Simulation summary

Q: What does r²SCAN give for Fe2CoNi2Ir7 (space group Cmmm) (1 + 1 superlattice) (remark: doubtful)?
A: The volume is 13.1 Å^3/atom.

Task: estimate the PBEsol+DMFT result for Mn₂Pd₄SiGe (space group Amm2) (superlattice with a 1 + 1 repeat).
Answer: max. long-lived d moment (PM state) 3.804 Bohr magnetons and largest instantaneous d-electron local moment 3.898 Bohr magnetons

Task: estimate the SOGGA result for SrMgBi (space group I4/mmm).
Answer: volume 30.2 Å^3/atom

Q: What does GGA-PBEsol give for MgCu2SnSe2S2 (space group P2) (1 + 1 superlattice)?
A: The volume is 21.8 Å^3/atom.

Q: What does r²SCAN give for SrLaCuSTe₂ (space group Cmcm)?
A: The enthalpy of formation is -1.61 eV per atom.

Q: What does DFT-LDA give for Ag₅Pd₅Sn₂ (space group Pmmm) (superlattice with a 1 + 1 repeat)?
A: The volume is 15.8 Å^3/atom.

Q: What does HSE give for Cr₆CuPt (space group Pm3̄) (superlattice with a 1 + 1 repeat)?
A: The density of electronic states g(E) within roughly 0.4 eV on either side of the Fermi level is 0.863 states/eV per atom.

Task: estimate the r²SCAN result for La₂AuZnGe₂ (space group P6̄m2).
Answer: ρ_calc 7.963 g/cm³, mean nearest-neighbor separation 2.775 Å, a-axis lattice constant 4.363 Å, length of lattice vector c 8.671 Å and mean interatomic distance between germanium and its 3 nearest neighbouring atoms 2.519 Å

Task: estimate the MACE-MPA-0 (machine-learned potential) result for Ca₆Sn₂O (space group P3̄m1).
Answer: volume 26.6 Å^3/atom

Task: estimate the r²SCAN result for YGaSiGe (space group P4/mmm) (superlattice with a 1 + 1 repeat).
Answer: ρ_calc 5.671 g/cm³, mean nearest-neighbor separation 2.919 Å, a-axis lattice constant 4.236 Å, length of lattice vector c 8.462 Å, mean interatomic distance between germanium and its 12 nearest neighbouring atoms 3.051 Å and mean interatomic distance between silicon and its 12 nearest neighbouring atoms 2.940 Å

Q: What does DFT-LDA give for RbCu₂Cl₂I (space group P2₁/m) (remark: doubtful: it includes the strain energy of another functional's geometry)?
A: The enthalpy of formation is -1.03 eV per atom.

Q: What does HSE06+D3 give for a sheet of GaSe?
A: The calculated direct band gap is 2.864 eV.

Task: estimate the GAM result for CuHg₂GaSe₂S₂ (space group Cm) (superlattice with a 2 + 2 repeat).
Answer: volume 26.0 Å^3/atom

Task: estimate the GGA-PBEsol result for HfTiGe (space group P4/mbm) (superlattice with a 1 + 1 repeat) (remark: doubtful: the average over energy may be far from the value at the Fermi level itself, and can even change the other way).
Answer: density of electronic states g(E) within roughly 0.4 eV on either side of the Fermi level 0.567 states/eV per atom

Task: estimate the GGA-PBEsol result for Pt3Rh3Mg4In2 (space group Pmma) (2 + 2 superlattice).
Answer: enthalpy of formation -0.58 eV per atom

Q: What does GGA-PBEsol give for Cs₂SnGeI₆ (space group R3m) (superlattice with a 2 + 2 repeat)?
A: The volume is 42.9 Å^3/atom.